[one-shot HSE06 on r2SCAN+rVV10 orbitals and geometries] free-standing (101) slab of polar orthorhombic (Pca21) Hf0.5Zr0.5O2 with 8 cation layers, polar axis along c, alternating Hf and Zr planes, 1 HF adsorbed per 37 Å² surface cell on each side (remark: not checked against measurements; it may have no barrier to the lower form; sensitive to the arrangement of H; only metastable; the k-mesh can miss a band edge): IE (positive polar face) = 6.73 eV, IE of the P⁻ face = 8.94 eV, electron affinity χ of the positively poled surface = 2.12 eV, E_ea (negatively polarised face) = 4.33 eV, calculated electronic band gap (counting any surface states) = 4.61 eV
[one-shot HSE06 on r2SCAN+rVV10 orbitals and geometries] a free-standing (111) film of 6 cation layers cut from monoclinic (P21/c) HfO2, bare, doped with 1 La for Hf and 1 interstitial H per 49 Å² cell, dopants in the middle layers (remark: not checked against measurements; the k-mesh can miss a band edge): ionisation energy I measured to the upper of the slab's two vacuum levels = 7.92 eV, depth of the valence band maximum below the lower of the two surface vacuum levels = 7.86 eV, electron affinity (E_vac − E_C), higher-E_vac face = 2.21 eV, electron affinity of the surface with the lower vacuum level = 2.16 eV, calculated electronic band gap (counting any surface states) = 5.70 eV
[one-shot HSE06 on r2SCAN+rVV10 orbitals and geometries] free-standing (100) nanosheet of β-Ga2O3 (C2/m) containing 6 layers of cations, p(2×1), bare surfaces, 1 In_Ga per 35 Å² cell in the top cation layer, hkl on a = 12.2, b = 3.0, c = 5.8 Å (remark: not checked against measurements; the k-mesh can miss a band edge): ionization potential (IP) at the face nearest the dopants = 7.67 eV, ionisation energy of the far face = 7.94 eV, dopant-side electron affinity = 3.87 eV, χ (surface far from the dopants) = 4.14 eV, calculated electronic band gap (counting any surface states) = 3.80 eV
[one-shot HSE06 on r2SCAN+rVV10 orbitals and geometries] free-standing GeO2(101) thin film (rutile, P42/mnm, 6 cation layers), 2×1 cell, 2 × (O → 2 F) on each face, 46 Å² cell (remark: not checked against measurements; the k-mesh can miss a band edge): ionization energy averaged over both surfaces = 9.80 eV, mean electron affinity of the two faces = 6.45 eV, calculated electronic band gap (counting any surface states) = 3.36 eV
[one-shot HSE06 on r2SCAN+rVV10 orbitals and geometries] free-standing (111) slab of polar orthorhombic (Pca21) Hf0.5Zr0.5O2 with 6 cation layers, polar axis c, Hf and Zr in alternate planes, with 1 × (OH⁻ added on the positive face and H⁺ added on the negative face), doped with 2 Gd for Hf and 1 O vacancy per 45 Å² cell, dopants in the outermost cation layer at the polarization's negative face (remark: not checked against measurements; includes a lasting rearrangement of the host; sensitive to the arrangement of H; the k-mesh can miss a band edge; 4f levels left out): IE (positive polar face) = 7.34 eV, IE of the P⁻ face = 5.94 eV, electron affinity χ of the positively poled surface = 2.44 eV, E_ea (negatively polarised face) = 1.03 eV, calculated electronic band gap (counting any surface states) = 4.90 eV
[one-shot HSE06 on r2SCAN+rVV10 orbitals and geometries] a free-standing (111) film of 6 cation layers cut from cubic (fluorite, Fm-3m) CeO2, 1×2 cell, bare (remark: not checked against measurements; the k-mesh can miss a band edge): ionization energy averaged over both surfaces = 7.17 eV
[one-shot HSE06 on r2SCAN+rVV10 orbitals and geometries] a free-standing (100) film of 6 cation layers cut from polar orthorhombic (Pca21) Hf0.5Zr0.5O2, polar axis c, Hf and Zr in alternate planes, 1×2 cell, bare, doped with 1 Ba for Hf and 1 O vacancy per 51 Å² cell, dopants in the middle layers (remark: not checked against measurements; the k-mesh can miss a band edge): I_P at the higher-vacuum-level face (pre-doping) = 7.74 eV, E_vac − E_VBM at the face with the lower vacuum level before doping = 8.41 eV, EA of the face with the higher vacuum level before doping = 2.87 eV, electron affinity at the face with the lower pre-doping vacuum level = 3.54 eV, calculated electronic band gap (counting any surface states) = 4.87 eV
[one-shot HSE06 on r2SCAN+rVV10 orbitals and geometries] free-standing GeO2(110) thin film (rutile, P42/mnm, 6 cation layers), Al-doped on Ge sites in a 2×1 cell, 2 Al and 1 O vacancy per 36 Å² cell, bare, dopants in the outermost cation layer (remark: not checked against measurements; the k-mesh can miss a band edge): ionization potential (IP) at the face nearest the dopants = 7.63 eV, ionisation energy of the far face = 8.36 eV, dopant-side electron affinity = 4.95 eV, χ (surface far from the dopants) = 5.68 eV, calculated electronic band gap (counting any surface states) = 2.68 eV
[r2SCAN+rVV10] free-standing (101) slab of polar orthorhombic (Pca21) ZrO2 with 8 cation layers, polar c axis, 1×2 supercell, 3 F⁻ adsorbed on the positive surface and as many O replaced by F on the negative surface per 74 Å² cell (remark: not checked against measurements; the k-mesh can miss a band edge): IE of the P⁻ face = 7.17 eV, electron affinity χ of the positively poled surface = 3.49 eV, E_ea (negatively polarised face) = 3.35 eV, calculated electronic band gap (counting any surface states) = 3.82 eV
[r2SCAN+rVV10] a free-standing (101) film of 8 cation layers cut from polar orthorhombic (Pca21) HfO2, polar axis c, with 1 × (O replaced by 2 Cl) on each face per 36 Å² cell (remark: not checked against measurements; it may have no barrier to the lower form; only metastable; the k-mesh can miss a band edge): IE (positive polar face) = 6.35 eV, IE of the P⁻ face = 8.42 eV, electron affinity χ of the positively poled surface = 3.53 eV, E_ea (negatively polarised face) = 5.59 eV, calculated electronic band gap (counting any surface states) = 2.82 eV
[one-shot HSE06 on r2SCAN+rVV10 orbitals and geometries] a free-standing (101) film of 6 cation layers cut from tetragonal (P42/nmc) Hf0.5Zr0.5O2, indexed on a 3.6 × 3.6 × 5.2 Å cell, Hf and Zr in alternate planes, 1×2 cell, bare, doped with 2 Y for Hf and 1 O vacancy per 90 Å² cell, dopants in the second cation layer at the face with the lower vacuum level before doping (remark: not checked against measurements; the k-mesh can miss a band edge): I_P at the higher-vacuum-level face (pre-doping) = 8.03 eV, E_vac − E_VBM at the face with the lower vacuum level before doping = 7.68 eV, EA of the face with the higher vacuum level before doping = 2.34 eV, electron affinity at the face with the lower pre-doping vacuum level = 1.99 eV, calculated electronic band gap (counting any surface states) = 5.69 eV
[one-shot HSE06 on r2SCAN+rVV10 orbitals and geometries] a free-standing (001) film of 6 cation layers cut from polar orthorhombic (Pca21) HfO2, polar axis c, 1×2 cell, with 2 × (OH⁻ added on the positive face and H⁺ added on the negative face), doped with 1 Be for Hf and 1 O vacancy per 52 Å² cell, dopants in the middle layers (remark: not checked against measurements; sensitive to the arrangement of H; the k-mesh can miss a band edge): IE of the P⁻ face = 7.92 eV, electron affinity χ of the positively poled surface = 1.99 eV, E_ea (negatively polarised face) = 2.62 eV, calculated electronic band gap (counting any surface states) = 5.30 eV
[one-shot HSE06 on r2SCAN+rVV10 orbitals and geometries] freestanding (-111)-oriented monoclinic ZrO2 (P21/c) thin film with a thickness of 6 cation layers, Y-doped on Zr sites in a 2×1 cell, 2 Y and 1 O vacancy per 89 Å² cell, bare, dopants in the outermost cation layer (remark: not checked against measurements; the k-mesh can miss a band edge): ionization potential (IP) at the face nearest the dopants = 7.12 eV, ionisation energy of the far face = 7.60 eV, dopant-side electron affinity = 2.04 eV, χ (surface far from the dopants) = 2.52 eV, calculated electronic band gap (counting any surface states) = 5.08 eV
[one-shot HSE06 on r2SCAN+rVV10 orbitals and geometries] unsupported (10-10) nanosheet of 6 cation layers taken from the wurtzite polymorph of ZnO (P6_3mc), 2x1 cell, bare film, Ca-doped at 1 Zn sites, cell area 34 Å², dopants in the 2nd cation layer (remark: not checked against measurements; the k-mesh can miss a band edge): ionization potential (IP) at the face nearest the dopants = 7.15 eV, ionisation energy of the far face = 6.94 eV, dopant-side electron affinity = 4.68 eV, χ (surface far from the dopants) = 4.48 eV, calculated electronic band gap (counting any surface states) = 2.46 eV
[one-shot HSE06 on r2SCAN+rVV10 orbitals and geometries] a free-standing (110) film of 6 cation layers cut from rutile (P42/mnm) SnO2, 2×1 cell, bare, doped with 2 Al for Sn and 1 O vacancy per 43 Å² cell, dopants in the middle layers (remark: not checked against measurements; the k-mesh can miss a band edge): ionisation energy I measured to the upper of the slab's two vacuum levels = 8.63 eV, depth of the valence band maximum below the lower of the two surface vacuum levels = 8.55 eV, electron affinity (E_vac − E_C), higher-E_vac face = 6.25 eV, electron affinity of the surface with the lower vacuum level = 6.17 eV, calculated electronic band gap (counting any surface states) = 2.38 eV
[r2SCAN+rVV10] isolated slab with 6 metal-atom layers built from bulk P42/nmc HfO2 in the (101) orientation, indexed on a 3.6 × 3.6 × 5.2 Å cell, with 2 H2O taken up on each face, doped with 1 Si for Hf per 45 Å² cell, dopants in the outermost cation layer at the face with the lower vacuum level before doping (remark: not checked against measurements; includes the doped film's leaving its phase; sensitive to the arrangement of H; the k-mesh can miss a band edge): I_P at the higher-vacuum-level face (pre-doping) = 6.92 eV, E_vac − E_VBM at the face with the lower vacuum level before doping = 5.19 eV, EA of the face with the higher vacuum level before doping = 3.45 eV, electron affinity at the face with the lower pre-doping vacuum level = 1.72 eV, calculated electronic band gap (counting any surface states) = 3.48 eV